DFT results

* Al (Fm-3m), (311) surface: r²SCAN work function 4.26 eV; vs lab value: Al (Fm-3m): work function 4.3 eV (approximate value)
* eitelite Na₂Mg(CO₃)₂, (0001) face: r²SCAN E_vac − E_VBM 4.97 eV
* GdNi₃ (R3̄m, no. 166): r2SCAN, Reuss's bound at 300 K bulk modulus in the Reuss approximation at T = 300 K from the r2SCAN meta-GGA 132.6 GPa
* defect chalcopyrite CdIn₂Te₄ (I4̄, no. 82): HSE06+D3 formation enthalpy -0.42 eV per atom